trigonal K2TeO3 (potassium tellurite) (P321) was studied in TASK, where its effective mass of electrons equals 1.47 m_0. Within PBEsol, monoclinic AlInGa4P4Sb2 (C2) is found to have an effective mass of electrons of 0.08 m_0. Within PBEsol, orthorhombic CsMgAgSe2 (Cmme) (remark: doubtful) is found to have an effective mass of electrons of 0.39 m_0. Within rVV10, triclinic CsTaOI3Br (P1) (remark: doubtful) is found to have an effective mass of electrons of 1.13 m_0. monoclinic YAlI4 (C2/m) was studied in rVV10 (remark: doubtful), where its effective mass of electrons equals 0.83 m_0. Within MGGAC, BeZn3S4 (P3m1) is found to have an effective mass of electrons of 0.26 m_0. Within PBEsol, rhombohedral BaSiF6 (barium hexafluorosilicate) (R-3) is found to have an effective mass of electrons of 0.52 m_0. Within HSE06, orthorhombic Ag3VS2Se2 (Cmm2) (remark: doubtful) is found to have an effective mass of electrons of 2.15 m_0. monoclinic SrZrAs2O8 (C2/m) was studied in PBEsol, where its effective mass of electrons equals 0.90 m_0. Within PBEsol, rhombohedral NaNCO (R3m) (under 2.5 GPa pressure) is found to have an effective mass of electrons of 0.63 m_0. Within r2SCAN, tetragonal SrTaNO2 (P4mm) is found to have an effective mass of electrons of 0.51 m_0. CaGa2SiPN3 (Cm) was studied in r2SCAN, where its effective mass of electrons equals 0.25 m_0. trigonal HfPt2S5Se (P3m1) was studied in TM, where its effective mass of electrons equals 0.48 m_0. Within PBEsol, monoclinic LiCuIn2Te3Se (Cm) (remark: doubtful: the gap is so narrow that the bands may be inverted) is found to have an effective mass of electrons of 0.06 m_0. monoclinic ScInNb2O8 (P2) was studied in LDA, where its effective mass of electrons equals 1.79 m_0. Within r2SCAN, tetragonal Zn2PBr (P-4m2) is found to have an effective mass of electrons of 0.35 m_0. rhombohedral FeAuF6 (R-3) was studied in PBEsol (remark: doubtful: the gap is so narrow that the bands may be inverted), where its effective mass of electrons equals 1.01 m_0. monoclinic ScSbSeTe2 (C2/m) was studied in BEEF-vdW, where its effective mass of electrons equals 0.61 m_0. Within PBEsol, cubic Ge5SiN8 (F-43m) is found to have an effective mass of electrons of 0.37 m_0. Al5NP4 (Imm2) was studied in PBEsol, where its effective mass of electrons equals 0.41 m_0. Within PBEsol, rhombohedral LiBiSSe (R3m) is found to have an effective mass of electrons of 0.21 m_0. Within TASK, tetragonal TiSiC2 (P-4m2) is found to have an effective mass of electrons of 0.50 m_0. cubic Ca4TeO3 (Pm-3m) was studied in PBEsol, where its effective mass of electrons equals 0.45 m_0. Al5AsSb4 (I-4m2) was studied in PBEsol, where its effective mass of electrons equals 0.16 m_0.